First-principles data

Calculations on PbHfF6 [Cmme] with r2SCAN shifted to the HSE06 gap+SOC yield a long-wavelength refractive index of 1.69, a high-frequency dielectric constant of 2.86, an index of refraction at 589 nm of 1.71, an optical birefringence (λ → ∞) of 0.013, a birefringence (λ = 589 nm) of 0.013 and an Abbe's number of 49.
Calculations on Cs3SnTe3 [C2/c] with r2SCAN+rVV10 yield a Cs 5p electron count per atom (filled states) of 6.0, a mean energy of the filled cesium 5p states measured from the valence band edge of -8.45 eV, a Sn 5s electron count per atom (filled states) of 1.4, a mean energy of the filled tin 5s states measured from the valence band edge of -7.31 eV, a Sn 5p electron count per atom (filled states) of 2.4 and a Te 5s electron count per atom (filled states) of 1.8.
With DFT-r2SCAN, we obtain for Li4AgGe [Cmcm] an abs. cross section per particle volume (small sphere in water, 400–700 nm) of 23 μm²/μm³ and an abs. cross section per particle volume (small sphere in water, 700–1350 nm) of 6.9 μm²/μm³.
Calculations on CaLaCoNbO6 [Pc] with r2SCAN+U yield an EFG tensor eigenvalue Vzz for Nb of -1.31 ×10²¹ V/m², a ηQ(Nb) of 0.81, a magnitude of the Nb quadrupole coupling constant of 10.1 MHz and a highest zero-field quadrupole resonance frequency of the Nb nuclei of 1.59 MHz.
With DFT-r2SCAN, we obtain for Ba2Ti4O9F2 [C2/m] a mean Bader effective charge QB of Ba of 1.67 e, a mean Bader effective charge QB of Ti of 2.33 e, a mean Bader effective charge QB of O of -1.22 e and a mean Bader effective charge QB of F of -0.83 e.
With r2SCAN+rVV10 shifted to the HSE06 gap, we obtain for C18H16Cl4N2O2 [P-1] a refractive index at 38° from [001] at a wavelength of 589 nm of 1.57, a refractive index at 589 nm in a direction 4° from the b axis of 2.05 and an index of refraction at 589 nm along a principal axis tilted 34° from a of 2.51.
With DFT-r2SCAN, we obtain for CaIrO3 [Cmcm] a mean Bader effective charge QB of Ca of 1.59 e, a mean Bader effective charge QB of Ir of 1.69 e and a mean Bader effective charge QB of O of -1.09 e.
Calculations on ordered Hf1.5Zr2.5N [Ibam] with DFT-r2SCAN yield an abs. cross section per particle volume (small sphere in water, 400–700 nm) of 19 μm²/μm³ and an abs. cross section per particle volume (small sphere in water, 700–1350 nm) of 5.5 μm²/μm³.
With r2SCAN+U+rVV10, we obtain for Cr3TeI7 [P3m1] an in-plane (ab) hole effective mass of 2.2 m_0 and a c-axis hole mass mh,c of 0.64 m_0.
Calculations on CaZn3F8 [Cm] with DFT-r2SCAN yield a bulk elastic modulus of 80 GPa.
With r2SCAN+rVV10 shifted to the HSE06 gap, we obtain for Ga2SbSe4 [P4/nnc] a long-wavelength refractive index of 2.94, a high-frequency dielectric constant of 8.64, an index of refraction at 589 nm of 3.33, an optical birefringence (λ → ∞) of 0.194, a birefringence (λ = 589 nm) of 0.338 and a photon energy at which the direct absorption coefficient reaches 1 μm⁻¹ of 2.68 eV.
With DFT-r2SCAN, we obtain for MnCoPt3 [Cmcm] a formation energy per atom of -0.39 eV/atom.